DFT results

At the ωB97X-D3(BJ) level, gaseous P(CF3)3⁻ (doublet, anion of: tris(trifluoromethyl)phosphine) shows a center-to-ligand d_min(P–C) of 1.886 Å, a maximum P–C distance (central atom to ligand) of 2.021 Å, a smallest angle between two P–C bonds at the same P atom of 90 deg and a ∠(C–P–C)_max of 146 deg.
At the PBE0-D3(BJ) level, gaseous PMe2(NMe2) shows a minimum P-C distance from the central atom to a ligand of 1.834 Å, a max. P-C bond length (central atom to ligand) of 1.845 Å, a P-L bond length (L bound through N) of 1.705 Å, a q_IAO of the central P of 0.70 e and a Q_Bader of the central P of 1.77 e.